Simulation summary

When Os(0001) on TaN(001) (rock salt structure) is calculated with r²SCAN+rVV10, the contact angle θ is 79 ° and the separation between the metal and substrate slabs is 2.26 Å. When the LiAlO2 (100) (γ-LiAlO2 type)/Mo (110) interface is calculated with r²SCAN+rVV10 (remark: this method failed a lab check: a work of adhesion's change between two substrates), the contact angle θ is 133 °. We ran r²SCAN+rVV10 on Sc(0001) on TaN(001) (rock salt structure) (remark: this method failed its lab check) and found that its contact angle θ is 0 °. We ran r²SCAN+rVV10 on the TaN (001) (rock salt structure)/CoAl (110) interface and found that its contact angle θ is 81 ° and its separation between the metal and substrate slabs is 2.08 Å. When the TaN (001) (rock salt structure)/Re (0001) interface is calculated with r²SCAN+rVV10, the contact angle θ is 81 ° and the separation between the metal and substrate slabs is 2.25 Å. We ran r²SCAN+rVV10 on the Ga-ended Ti2GaC (0001) (211 MAX type)/Pt (111) interface (remark: this method failed its lab check) and found that its contact angle θ is 0 °.